DFT results

According to PBEsol ΔSCF on r2SCAN+rVV10 geometries, a C atom (in C2H6N; bonded to 3 H and N; C-N 1.45 Å) of the adsorbed product of the step Hf(NMe2)4 → Hf(NMe2)3* + NMe2* on bare wurtzite ZnO(10-10) (coverage 0.75 per nm²) (remark: its lab check passed, but had no case like this; the product may have lower forms) has an EB(C 1s) (adsorbate-free surface E_vac = 0, calibrated to one experimental line) of 289.91 eV. At the HSE06 ΔSCF on r2SCAN+rVV10 geometries level, a C atom (in C3H5O2; bonded to 3 H and C) of reacted EtCOOH (split into C3H5O2 (on Hf) and H (on O)) on surface-hydroxylated m-HfO₂(-111) (2.3 OH_t and 2.3 OH_br per nm²) (at a coverage of 0.76/nm²) (remark: its lab check passed, but had no case like this; other products may be lower) shows an EB(C 1s) (adsorbate-free surface E_vac = 0, calibrated to one experimental line) of 290.36 eV. At the r2SCAN ΔSCF on r2SCAN+rVV10 geometries level, a C atom (in a molecule with no bond to the surface; bonded to 3 H and C) of intact adsorbed EtI on amorphous SiO₂ with 4.1 OH groups/nm² (at a coverage of 0.69/nm²) (remark: its lab check passed, but had no case like this; one small patch, and a learned potential made the glass; the surface is metastable, as it has a lower form) shows an EB(C 1s) (adsorbate-free surface E_vac = 0, calibrated to one experimental line) of 290.23 eV. According to RPBE ΔSCF on r2SCAN+rVV10 geometries, a C atom (bonded to H, O and 2 C) of intact adsorbed iPrOH on bare TiN(100) (coverage 0.86 per nm²) (remark: its lab check passed, but had no case like this; the hole is probably overscreened in this small cell) has a C 1s core-level binding energy relative to EF (calibrated against one experimental peak) of 287.93 eV. According to PBEsol ΔSCF on r2SCAN+rVV10 geometries, a C atom (in C8H10O2Ru; bonded to O and Ru, and to Pt of the surface; one of 2 alike) of the adsorbed product of the step Ru(dmbd)(CO)3 → Ru(dmbd)(CO)2* + CO* (dmbd = 2,3-dimethylbutadiene) on bare Pt(111) surface (at a coverage of 0.94/nm²) (remark: its lab check passed, but had no case like this; the program warned about the relaxation's electronic state; the product may have lower forms) has a C 1s core-level binding energy relative to EF (calibrated against one experimental peak) of 285.89 eV. According to HSE06 ΔSCF on r2SCAN+rVV10 geometries, a C atom (bonded to 2 N and C) of gaseous N,N'-diisopropylacetamidine (HiPr-amd) (free molecule) has a C 1s ionization potential (IP, relative to vacuum, aligned to one experimental line) of 292.04 eV and a C 1s core-level shift with respect to C bound to 4 H atoms in gaseous CH₄ of 1.20 eV. At the PBEsol ΔSCF on r2SCAN+rVV10 geometries level, a surface C atom (bonded to 3 Si, and to O of the adsorbate; level with the adsorbate-free surface's top heavy atom) beside reacted atomic O (turned into OH (with H from the slab, on C)) on H-terminated 4H-SiC(000-1) (one H per surface C) (at a coverage of 1.02/nm²) (remark: other products may be lower) shows an EB(C 1s) (adsorbate-free surface E_vac = 0, calibrated to one experimental line) of 287.80 eV and a C 1s binding energy shift relative to the substrate peak of 1.65 eV. According to RPBE ΔSCF on r2SCAN+rVV10 geometries, a C atom (bonded to 3 H and N; one of 2 alike) of intact adsorbed SiMe3(NMe2) on bare Al(111) surface (at a coverage of 0.91/nm²) (remark: its lab check passed, but had no case like this; the hole is probably overscreened in this small cell) has a C 1s core-level binding energy relative to EF (calibrated against one experimental peak) of 286.38 eV. At the r2SCAN ΔSCF on r2SCAN+rVV10 geometries level, a C atom (bonded to 3 H and C) of intact adsorbed RuCpEt(CO)2 on (2×2)-O/Ru(0001) (0.25 ML, hcp hollow) (at a coverage of 0.99/nm²) (remark: its lab check passed, but had no case like this; at best metastable, as a reacted form is lower; the hole is probably overscreened in this small cell) shows a C 1s core-level binding energy relative to EF (calibrated against one experimental peak) of 284.61 eV. At the PBEsol ΔSCF on r2SCAN+rVV10 geometries level, a C atom (bonded to 3 H and O) of intact adsorbed MeOH on bare Ta(110) (coverage 0.81 per nm²) (remark: at best metastable, as a reacted form is lower) shows a C 1s core-level binding energy relative to EF (calibrated against one experimental peak) of 286.36 eV. At the HSE06 ΔSCF on r2SCAN+rVV10 geometries level, a C atom (bonded to 2 H and 2 C) of gaseous (3-aminopropyl)triethoxysilane (APTES) (free molecule) shows a C 1s ionization potential (IP, relative to vacuum, aligned to one experimental line) of 290.22 eV and a C 1s core-level shift with respect to C bound to 4 H atoms in gaseous CH₄ of -0.62 eV. At the HSE06 ΔSCF on r2SCAN+rVV10 geometries level, a C atom (bonded to O and 2 C) of intact adsorbed hexafluoroacetylacetone (enol) on amorphous InGaZnO4 with 6.9 OH per nm² (coverage 0.86 per nm²) (remark: its lab check passed, but had no case like this; one small patch, and a learned potential made the glass; the surface is metastable, as it has a lower form; at best metastable, as a reacted form is lower; a bond of the surface opens) shows an EB(C 1s) (adsorbate-free surface E_vac = 0, calibrated to one experimental line) of 291.80 eV. According to r2SCAN ΔSCF on r2SCAN+rVV10 geometries, a C atom (bonded to H and 2 C, and to Ni of the surface; one of 2 alike) of intact adsorbed aniline on bare, unpassivated NiSi(010) (space group No. 62, Pnma setting, b shortest) (at a coverage of 0.89/nm²) (remark: its lab check passed, but had no case like this; the thin slab distorts; the surface is metastable, as it has a lower form) has a C 1s core-level binding energy relative to EF (calibrated against one experimental peak) of 284.44 eV. According to r2SCAN ΔSCF on r2SCAN+rVV10 geometries, a C atom (bonded to 3 H and In) of intact adsorbed InMe3 on bare (110) face of RuAl (at a coverage of 1.00/nm²) (remark: its lab check passed, but had no case like this; at best metastable, as a reacted form is lower) has a C 1s core-level binding energy relative to EF (calibrated against one experimental peak) of 283.10 eV. At the RPBE ΔSCF on r2SCAN+rVV10 geometries level, a C atom (in C6H13S; bonded to 3 H and C) of reacted HexSH (split into C6H13S (on W) and H (on W)) on bare W(110) surface (at a coverage of 0.88/nm²) (remark: its lab check passed, but had no case like this; other products may be lower) shows a C 1s core-level binding energy relative to EF (calibrated against one experimental peak) of 284.66 eV. At the PBEsol ΔSCF on r2SCAN+rVV10 geometries level, a C atom (bonded to 3 H and C; C-C 1.48 Å) of intact adsorbed acetone on bare α-Al2O3(0001) (coverage 0.73 per nm²) shows an EB(C 1s) (adsorbate-free surface E_vac = 0, calibrated to one experimental line) of 290.83 eV.